## orthorhombic RbCu2TaTe4 (No. 40)
r²SCAN+rVV10 and r²SCAN results
highest electromechanical coupling k² in the thickness-shear mode: 1.1 %
largest effective transverse piezoelectric coefficient of a clamped film: 0.12 C/m²
maximum energy harvesting figure of merit: 0.16 GPa